crystal	space group	system	functional	remark	result	experimental value
rocksalt lanthanum antimonide	-	-	LDA (VWN)	-	D(E) averaged from about 0.2 eV below to about 0.2 eV above EF 0.138 states/eV per atom	-
kappa-alumina	-	(001)-plane biaxial strain: +1%	r2SCAN meta-GGA	-	electron effective mass 0.38 m0	-
HfZr4N5	I4/m, #87	-1.5% strain applied along the [001] axis	GGA-PBEsol	-	⟨ε⊥⟩ 0.221 %	-
Ga3Al2P4As	Cm	+3% uniaxial strain along [001]	DFT-LDA	-	hole effective mass mh* harmonically averaged over directions 0.229 m0	-
Li2CuNbO4	P-6m2	-	GGA-PBEsol	-	D_calc 4.294 g/cc; mean nearest-neighbor separation 1.957 angstrom; a 3.384 angstrom; c-axis length 9.137 angstrom; average nearest-neighbor distance at the 3-coordinate Li site 2.048 angstrom	-
IrIn2	Fddd, #70	(010)-plane biaxial strain: +0.8%	GGA-PBE	-	longest center-to-vertex distance in the Ir coordination polyhedron 2.887 angstrom; out-of-plane strain ε⊥ for the (010) orientation -0.735 %	-
Cd3Zn3S5Se	P3m1, #156	under uniaxial strain of +3% in the [11-20] direction, other dimensions fixed	HSE06@PBE	-	calculated minimum direct band gap 2.092 eV	-
CdZn7S8	P3m1, #156	applied [0001]–[1-100] shear of +5.4%	PET-OMAD-S+D3(BJ) (machine-learned potential)	-	E(ε) − E(0) 4.432 meV per atom; shear stress τ 1.344 GPa	-
ZrNbN2	P4/mmm, #123	-2% strain applied along the [110] axis	GGA-PBE	-	minimum optical phonon frequency ω_min at the Γ point (imaginary modes negative) 115.6 cm-1	-
TaHf2NbGe4	Pmmm	-1.2% biaxial strain in the (001) plane	GGA-PBEsol	-	longest center-to-vertex distance in the Ge coordination polyhedron 3.103 angstrom; out-of-plane strain ε⊥ for the (001) orientation 1.275 %	-
CsCl-type HfRu	-	(110)-plane biaxial strain: -3%	MACE-MPA-0 (machine-learned potential)	without LO-TO splitting	highest optical phonon frequency at Γ 180 cm-1	-
Hf3W5N8	Pmm2	-	PET-OMat-S (machine-learned potential)	-	formation energy per atom -0.71 eV per atom	-
CoPdNiSi6	P3m1	-	revTPSS	doubtful: it includes the strain energy of another functional's geometry	formation energy per atom -0.41 eV per atom	-
CsLiZnF4	P4/mmm	-	GGA-PBE	-	calculated minimum direct band gap 4.964 eV	-
Ru3Sb	Pm-3m, #221	in the Ni3Sb lattice	SevenNet-l3i5 (machine-learned potential)	-	bulk elastic modulus 485 GPa	-
Hg2ZnTe3	C2, #5	-	GGA-PBEsol	-	formation energy per atom -0.16 eV per atom	-
TaS	P63/mmc	-	LDA+SOC	-	calculated bandgap energy 0.00 eV	-
ScAl	Fd-3m, #227	-	GGA-PBEsol	-	Fermi-surface average of vF 2.917 10⁵ m/s; Drude plasma energy ħω_p averaged over directions 4.207 eV; directionally averaged resistivity–mean free path product 9.527 10⁻¹⁶ Ω m²	-
In2GaSb2Bi	Imm2, #44	-	MACE-MPA-0 (machine-learned potential)	-	Voigt–Reuss–Hill shear modulus 16.55 GPa; VRH-averaged elastic modulus E 43.70 GPa; Voigt-Reuss-Hill Poisson ratio ν_VRH 0.320; polycrystalline longitudinal elastic wave velocity vl 3.240 km s⁻¹; vt (polycrystal) 1.666 km s⁻¹; elastic Debye temperature θD 170.0 K	-
NaSr2LaTi4O12	P-42m	-0.8% biaxial strain in the (001) plane	GGA-PBE	-	volume per atom 11.9 Å^3/atom	-
hafnium disulfide	P63/mmc, #194	-	vdW-DF-C09	-	energy relative to the 1T phase 216.7 meV per atom	-
In4AlPSb4	P4mm, #99	4 GPa	GGA-PBEsol	-	a 3.675 angstrom; c-axis length 16.97 angstrom; D_calc 7.276 g/cc; mean nearest-neighbor separation 2.971 angstrom; shortest Al–neighbor distance in the first coordination shell 2.999 angstrom; longest center-to-vertex distance in the Al coordination polyhedron 3.410 angstrom	-
FePtNi	Imm2, #44	-	BLYP	-	formation energy per atom -0.18 eV per atom	-
Ru3RhN	Pm-3m, #221	-	PET-OMat-S (machine-learned potential)	-	formation energy per atom 0.25 eV per atom	-
CdMnSe2	C2/m	+1% biaxial strain in the (010) plane	optB88-vdW	-	largest on-site spin moment 4.133 Bohr magnetons	-
Ga4P3Sb	Amm2, #38	+1.5% strain applied along the [100] axis	GFN1-xTB (tight binding)	-	volume per atom 24.1 Å^3/atom	-
beta-quartz germanium dioxide	P6222, #180	-	r2SCAN meta-GGA	-	calculated bandgap energy 3.68 eV	GeO2 (amorphous): optical gap 5.6 eV (absorption edge, fused glass)
Ag2SiTeO6	R3, #146	(0001)-plane biaxial strain: +2.4%	DFT-LDA	-	avg. in-plane stress (+ = tension) 6.571 GPa	-
CdMnSeTe	Cm, #8	+1.5% strain applied along the [100] axis	r2SCAN meta-GGA	-	magnetic moment per atom 0.00 μB per atom	-
FeNi3S8	R-3, #148	-	GGA-PBEsol	-	D(E) averaged from about 0.4 eV below to about 0.4 eV above EF 0.686 states/eV per atom	-
SrCaZr2O6	P4/mmm, #123	-	GGA-PBE	doubtful: it includes the strain energy of another functional's geometry	formation energy per atom -3.20 eV per atom	-
corundum-type indium oxide	-	-	GGA-PBE	-	energy relative to the Ia-3 phase 29.58 meV per atom	-